r2SCAN+D4 gives ZnTa₂F₁₂ (zinc tantalum fluoride) [R3̄, rhombohedral] an interlayer sliding barrier of 1.32 meV Å⁻² and an interlayer sliding barrier (at the harder gap if there are two) of 1.32 meV Å⁻².
r2SCAN gives Hf₃Sc₆Ge₂C₆ [C2/m, monoclinic] a ΔE_f of -0.83 eV atom⁻¹.
r2SCAN gives Ti₃Nb₂Ru₂ intermetallic [R3̄m, rhombohedral] a mean E_vac for a set of vacancies of 1.91 eV.
HSE06 predicts that LiSrSb (lithium strontium antimonide) [P6₃/mmc, hexagonal] has a calculated E_g of 1.38 eV.